Simulation summary

HoFe2Ge2 (space group I4/mmm), (101) surface, ending in half a plane of Ho over Fe by r2SCAN => outer atoms move out from slab middle (Ho) -0.36 Å
beta-GeSe2 (space group P21/c), H(i), defect formation energy minimized over growth conditions by r2SCAN+rVV10 with HSE06 band edges => formation energy with Fermi level at valence band top (charge +1) 0.23 eV, formation energy with Fermi level at valence band top (charge -1) 3.31 eV